Crystal  Space group  Functional  Permittivity at 633 nm (ε1)  Permittivity at 633 nm (ε2)
Zn3PtLa4  P4/mmm  r2SCAN meta-GGA  -4.6  21
Sn4Pd2La3  C2/m  r2SCAN meta-GGA  2.7  15
PtPd3Ba2Sb4  P-4m2  r2SCAN meta-GGA  -3.4  9.2
Ga4Pt3RhLa2  P-4m2  r2SCAN meta-GGA  -3.3  14
Zn7Ni5Zr  Imm2  r2SCAN meta-GGA  -5.9  20
rhombohedral molybdenum diboride  -  r2SCAN meta-GGA  -0.45  17
Al2Ir2CoCrV2  P-4m2  r2SCAN meta-GGA  20  20
In2ZnSc2  Amm2  r2SCAN meta-GGA  2.5  17
Rh2ZrLa  P4/mmm  r2SCAN meta-GGA  -2.9  18
Mo4NbTi  Cmmm  r2SCAN meta-GGA  -0.06  28
RuSbP  P21/c  r2SCAN meta-GGA  9.1  12
BaAgIn2Ge  I4mm  r2SCAN meta-GGA  6.5  34
MoRh2  Pnma  r2SCAN meta-GGA  6.5  51
In6Ni4Ca  I-42m  r2SCAN meta-GGA  7.9  28
V4Cu3YO12  C2/m  r2SCAN+U  4.7  3.8
Pd8Si2S  C2/m  r2SCAN meta-GGA  -1.5  20
Mg3WIr4  P4/mmm  r2SCAN meta-GGA  8.4  22
Cd4NaAs3  R-3m  r2SCAN meta-GGA  10  12
Ir5VSc2B2  P4/mbm  r2SCAN meta-GGA  15  26
MgY3Ca3Se8  R-3m  r2SCAN+rVV10  4.8  0.22
GaMnV  P63/mmc  r2SCAN meta-GGA  4.3  23
CoLaN  P42/mmc  r2SCAN meta-GGA  0.50  12
AgPd4W  Pmmm  r2SCAN meta-GGA  -4.9  29
Y3Mg3Co  Fd-3m  r2SCAN meta-GGA  -8.8  14